{"formula": "gadolinium manganese germanide GdMn2Ge2", "sg": "#139", "xc": "r²SCAN", "formation energy [eV per atom]": -0.58}